Simulation summary

LDA run on AgGeSeS2 (space group C2/m), sheet, 1 layer finished: WF = 5.34 eV
LDA run on Ti2Nb, (001) film, about 13 Å thick, with Ta for the outermost Ti finished: WF = 3.98 eV
HSE06 run on Hf3RuZn2 (space group P4/mmm), (110) surface, 9.1 Å film finished: WF = 4.40 eV
PBEsol run on Fe3Co2 (space group I4/mmm), (001) surface, 21.1 Å film finished: WF = 4.07 eV
PBEsol run on ScIn2N3 (space group P-3m1), (10-10) surface, 11.3 Å film finished: WF = 5.12 eV
r²SCAN run on ordered V2In0.5Al0.5C (space group P-6m2), (11-20) surface, 5.9 Å film finished: WF = 4.00 eV
MS0 run on Nb2Co2In (space group P4/mbm), (100) surface, 3.5 Å film finished: WF = 4.17 eV
PBEsol run on Ca4Ir (space group I41/amd), (001) surface, 8.1 Å film finished: WF = 2.77 eV
MVS run on SrMg2PtGa (space group I4mm), (100) surface, 8.7 Å film finished: WF = 3.38 eV
r²SCAN run on VTe5, sheet finished: WF = 4.47 eV
SG4 run on Hf3IrAu2Al3 (space group P-62m), (10-10) surface, 11.6 Å film finished: WF = 3.61 eV
MS-PBEl run on AuSb2S2, Te_Sb defect (5-fold site) in a sheet, 1 in 8 (remark: doubtful) finished: WF = 4.55 eV